First-principles data

- Mg3MnO4 (Cmmm), (100) surface: r2SCAN+U E_surf 0.97 J/m²
- AgCuCdGaS4 (I-4), (102) surface, slab: large: RPBE RPBE E_ad(COOH) -0.77 eV, RPBE E_ad(HCOO) -0.37 eV, difference in adsorption energies ΔΔE_ads(COOH − HCOO) at the RPBE level -0.40 eV
- MnSiTa (Pnma), (101) surface: DFT (r2SCAN) E_surf 2.85 J/m²
- Ni2Te (P-3m1), (0001) surface, ISPIN = 1: DFT (r2SCAN) E_surf 0.07 J/m²
- Fe3Ga2Te2 (C2/m): DFT (r2SCAN) maximum local moment m_max 2.63 Bohr magnetons, saturation magnetic polarisation J_s 0.00 T, Fermi-level spin polarization magnitude 0.00 %
- Be8S3Se7Zn2 (P1), (102) surface: r2SCAN+rVV10 E_surf 0.65 J/m²
- AsB4P3 (P63mc): r2SCAN+rVV10 V/N 12.1 Å^3/atom
- spinel CaS4Y2: DFT (r2SCAN) formation energy per atom -2.39 eV per atom